PET-OMat-S (machine-learned potential) predicts that PbHg4S5 in Imm2 (remark: without LO-TO splitting) has a maximum zone-center phonon frequency (no LO-TO splitting) of 248 cm^-1.